{"formula": "α-cristobalite SiO₂(101) surface with a single-silanol density of 4.9 nm⁻²", "case": "reaction O-AlMe(OiPr)* + O3 → O-AlMe(OCMe2-OOOH)* (oxidant's insertion; following O-H* + AlMe2(OiPr) → O-AlMe(OiPr)* + CH4; the grafted Al is bonded to one O and one OH of the surface), 1.63 nm² cell", "xc": "r2SCAN+rVV10", "remark": "not checked against measurements", "adsorption energy before reaction, E(adsorbed) − E(separated) [eV]": -0.43, "ΔE_rxn from the separated reactants to the product, at the most favourable site found [eV]": -2.59}
{"formula": "Cl-passivated Si(001)-2×1", "case": "reaction GeCl2(g) + Cl* → GeCl3* (insertion in a surface bond) at a surface Ge atom next to Si, 2.36 nm² cell", "xc": "HSE06-D3(BJ)//r2SCAN+rVV10", "remark": "not checked against measurements", "E(pre-reaction complex) − E(surface) − E(gas-phase reactant) [eV]": -0.47, "ΔE_rxn (separated reactants → product) [eV]": -0.84}
{"formula": "hydrogen-terminated silicon (110) with one Si-H bond per top-layer atom", "case": "etch step (*Si)(*SiH)2SiH + HCl(g) → (*Si)(*SiH)2SiCl + H2(g) (HCl replacing H), 1.25 nm² cell", "xc": "r2SCAN+rVV10", "remark": "not checked against measurements", "E_ads = E(surface + reactant) − E(surface) − E(reactant) [eV]": -0.13, "ΔE_rxn with reactants and products at infinite separation [eV]": -0.82, "reaction energy from separated reactants to adsorbed products [eV]": -0.06}
{"formula": "Ge(100)-(2×1), with one H on each dimer atom", "case": "etch step (*Ge)2(*GeH)GeH + HF(g) → (*Ge)(*GeH)GeHF + *GeH (HF breaking the Ge-Ge back bond), 1.28 nm² cell", "xc": "HSE06-D3(BJ)//r2SCAN+rVV10 with a ωB97M-V cluster correction", "remark": "not checked against measurements", "E_ads = E(surface + reactant) − E(surface) − E(reactant) [eV]": -0.20, "reaction energy ΔEr (product relative to isolated reactants) [eV]": 0.40}